First-principles data

According to r2SCAN, cubic Sr₃Ni₄Zn₄ in I4̄3m, #217 has a volume-normalized absorption cross section of a small nanosphere in water (400–700 nm) of 28 μm²/μm³ and a volume-normalized absorption cross section of a small nanosphere in water (700–1350 nm) of 6.0 μm²/μm³.
At the r2SCAN+rVV10 level, monoclinic In₄SnSe₇ in Pc, #7 shows an electron effective mass m* of 0.31 mₑ.
According to r2SCAN, trigonal ThNiSiH in P3m1, #156 has a Re(ε) at 633 nm of 7.6 and an imaginary part of the dielectric function at 633 nm of 12.
According to r2SCAN+rVV10 shifted to the HSE06 gap, orthorhombic Pb₄PoS₃ in Amm2, #38 has a n_a(589 nm) of 5.55, a n_b(589 nm) of 5.35 and a refractive index at 589 nm for light polarized along c of 5.13.
According to r2SCAN, orthorhombic Hf₂Rh₅Au in Pbam, #55 has an interband contribution to ε_2 at 3 eV of 26 and an interband contribution to ε_2 at 5 eV of 10.
At the r2SCAN+U level, trigonal Cs₃K₂PuF₉ in P3̄m1, #164 shows a zz component of the K electric-field-gradient tensor in its principal axis system of -0.40 ×10²¹ V/m², a K-site field-gradient asymmetry parameter of 0.00, a magnitude of C_Q(K) of 0.586 MHz and a highest K NQR frequency of 0.293 MHz.
According to r2SCAN+U, tetragonal SrCeVO₄ in I4mm, #107 has a zz component of the Sr electric-field-gradient tensor in its principal axis system of -4.93 ×10²¹ V/m², a Sr-site field-gradient asymmetry parameter of 0.08, a magnitude of C_Q(Sr) of 36.4 MHz, a highest Sr NQR frequency of 6.06 MHz, a zz component of the V electric-field-gradient tensor in its principal axis system of -4.08 ×10²¹ V/m² and a V-site field-gradient asymmetry parameter of 0.05.
At the r2SCAN level, YCo2GeC in Cmcm shows a compression modulus of 152 GPa.